Simulation summary

1. Sr3La(CN2)2F5 (Cm), (010) surface: r2SCAN specific surface energy 0.74 J/m2
2. As₂Ni(001) (Pbca), non-spin-polarized: r2SCAN specific surface energy 0.76 J/m2
3. Cs2CdHfS4 (Fddd): r²SCAN+rVV10 magnetic moment 0.00 μB per atom
4. MoPd₂ (Immm): r2SCAN formation energy per atom -0.08 eV per atom
5. Al₂As₈Ge₃Zn₃ (I-43m): r²SCAN+rVV10 shear modulus μ 42 GPa, elastic modulus 105 GPa
6. IrNi₂O₈Pd(010) (Cmm2), slab: large: RPBE *OH adsorption energy ΔE from RPBE 1.38 eV, *OOH adsorption energy ΔE from RPBE 4.46 eV, ΔE_OH* − ΔE_OOH* calculated with RPBE -3.07 eV
7. Al₆As₁₂Ge₂Hg₃Si (I222): r²SCAN with spin-orbit coupling VBM spin splitting (r2SCAN) 0.000 meV, r2SCAN k-linear spin-splitting coefficient at the VBM 0.21 eV Å, Rashba-like share of the spin pattern at the top of the valence band (r2SCAN meta-GGA) 0.00 %, r2SCAN spin splitting at the conduction band minimum 0.000 meV, linear spin-splitting coefficient at the conduction band minimum (r2SCAN) 0.15 eV Å
8. CaGaAlSi (Cmcm): r2SCAN average vacancy-set energy 0.62 eV
9. Al₂MoSi₂Ti (F222): r2SCAN volumetric mass density 4.81 g/cm3, energy relative to the most stable decomposition products 121 meV/atom, atomisation energy per atom 4.86 eV per atom, density of states at the Fermi energy 0.41 per eV per atom
10. Fe₂Pd₅Pt₂(10-1) (Cm): r2SCAN specific surface energy 1.77 J/m2
11. In₁₄MgO₂₄Ru (C2): r2SCAN (remark: the magnetic order is undecided) magnetic moment 0.05 μB per atom
12. Zn3Al4O9 (C2/c): a calculation of effective masses (r²SCAN on HSE06's structure, without spin-orbit coupling) abs(Ec↑ − Ec↓) 0.00 eV, splitting between the lowest and next conduction bands at the conduction band minimum 1.03 eV, smallest separation ΔE_min to the next band for near-edge hole states 0.01 eV, hole effective mass in the lightest direction 3.43 m_0, highest hole effective mass in any crystal direction 4.85 m_0, depth of the highest opposite-spin valence state below the valence band maximum 0.00 eV
13. N₄TaY₃ (C2/m): r2SCAN B0 206 GPa
14. Sc4Hf4Ge7Se21 (P3): r²SCAN+D4 cell volume per atom 24.8 Å^3/atom
15. O₂₀SiV₇ (P-1): r²SCANh magnetic moment 0.00 μB per atom
16. Ag₂CdSSe₃Si (Cm): HSE06+D3 formation energy per atom -0.44 eV per atom
17. Ag₃₃Sr₂₀ (Cm): r²SCAN+rVV10 B0 34 GPa
18. Ag₂SbY₄(112) (I-42d): r²SCAN+rVV10 specific surface energy 1.17 J/m2
19. VZn2Ga (P4/mmm): r2SCAN maximum local magnetic moment 1.24 μB, μ_0M_s 0.00 T, Fermi-level spin polarization magnitude 0.00 %, energy of the lowest non-ferromagnetic order relative to the ferromagnetic state -22.9 meV per magnetic atom
20. LiAg2GaF6 (P21/c): G0W0@r²SCAN calculated difference between the direct and fundamental G0W0 band gaps without excitonic effects 0.00 eV
21. Co₄HY₁₂ (P1): r2SCAN formation energy per atom -0.09 eV per atom
22. AgMg6GaSe8 (Cm): HSE06 magnetic moment 0.00 μB per atom
23. HfNa₂O₆Te (P-31c): r2SCAN cell volume per atom 13.4 Å^3/atom
24. Cs4Rb2C32Te9 (Pmm2): r²SCAN+rVV10 formation energy per atom -0.25 eV per atom
25. B₂BeO₄ (R-3), Na interstitial (Naᵢ): r²SCAN, against HSE06's band edges position of the defect's donor level below E_CBM 1.90 eV, acceptor ionization energy 7.83 eV, trap depth of the deepest defect level, relative to the nearest band edge 1.90 eV
26. In₃O₆Sc(01-12) (R3): r2SCAN specific surface energy 1.33 J/m2
27. Ni₃Sn(10-10) (P6₃/mmc), slab: large: r2SCAN H adsorption energy (r2SCAN) -0.65 eV, S adsorption energy (r2SCAN) -1.70 eV, r²SCAN adsorption energy difference ΔE_H* − ΔE_S* 1.05 eV
28. K2Cu2HfTe4 (P42/mcm): DD-r²SCANH with spin-orbit coupling bandgap difference (lowest direct − fundamental, DD-r2SCANH) 0.11 eV
29. As₂Cd₂Li₄S (P-3m1), neutral S vacancy (V_{S}), S-rich conditions: r²SCAN+rVV10 defect formation energy 5.02 eV
30. pyrochlore In₂Mn₂O₇(211): r2SCAN ionisation energy 5.75 eV
31. Sc4SbAs3 (Pm-3m): r²SCAN+rVV10 B0 87 GPa
32. Mn₅O₈ (C2/m): r2SCAN formation energy per atom -2.07 eV per atom